First-principles data

formula & symmetry & theory & mean atomic volume [Å^3/atom] \\
\hline
B₂SbSc₆Sn & P4/mmm, #123 & PET-OMAD-S (machine-learned potential) & 19.4 \\